formula  symmetry  functional  enthalpy of mixing ΔH_mix from the P312 end members CsPbInCl₆ and CsPbInBr₆ [meV/atom]
CsPbInBrCl₅  P1, triclinic  r2SCAN  -0.980